First-principles data

## ZnInGaO4 (space group R3m), La on Zn's site, ordered model, charge +1, no free-carrier scattering, 1e20 defects/cm³
r²SCAN + T-matrix and Boltzmann transport results
remark: this method missed its lab check on dopants that give free carriers; the defect's scattering is probably a little low; the real, disordered material conducts heat much less well
mode-averaged phonon-defect scattering rate at ν = 0.5 THz: 0.32 ns⁻¹
mode-averaged phonon-defect scattering rate at ν = 1 THz: 9.2 ns⁻¹
mode-averaged phonon-defect scattering rate at ν = 1.5 THz: 280 ns⁻¹
mode-averaged phonon-defect scattering rate at ν = 2 THz: 130 ns⁻¹
mode-averaged phonon-defect scattering rate at ν = 3 THz: 80 ns⁻¹
mode-averaged phonon-defect scattering rate at ν = 4 THz: 64 ns⁻¹